DFT results

Crystal, Space group, Case, Method, Remark, Average electron effective mass [mₑ], experimental value
rhombohedral As2O3, #160, uniaxially strained by -2% along [1-100], r2SCAN+D3(BJ), -, 1.24, -
C8H18N2Te4, C2/m, at 1 GPa, TASK, -, 1.49, -
9R-ZnS, -, -, TASK, -, 0.24, ZnS (phase not stated): electron mass = 0.28 m_e (at Γ)
Ca6As3P, Cm, -, r²SCAN, -, 0.60, -
C10H8FNO2S, P-1, -, HSE06+D3, doubtful, 4.48, -
InAl6BN8, P3m1, -, HSE06, -, 0.62, -
orthorhombic Y3TaO7, #63, under +6.75% shear between [001] and [100], GGA-PBEsol, -, 0.92, -
trigonal Mg2PbCl6, #162, -, r²SCAN, -, 0.89, -
orthorhombic CH4N2Se, #18, at p = 2 GPa, LDA, -, 1.15, -
orthorhombic TlSr2BiO5, #71, -, LAK, -, 1.34, -
Rb2Hg3Ti2S8, P-1, -, MS0, -, 1.94, -
monoclinic MgZnO2, #12, "+3% biaxial strain parallel to (001), zero out-of-plane strain", GGA-PBEsol, -, 0.24, -